Calculations on adsorbed atomic W on Si-terminated, (112)-oriented tetragonal WSi2 predosed with F to a coverage of 14.5 × 10¹⁴ atoms/cm² (1.24 nm² cell) with rev-vdW-DF2 (remark: the surface itself rearranges; the layer rearranges into a lower form than its reference; an adsorbed state may be short-lived; the layer has a lower arrangement that the search missed; may include a further rebuilding of the surface) yield a nearest surface Si distance from adsorbate W of 2.47 angstrom and a d_min(W_ads-W_surf) of 2.53 angstrom.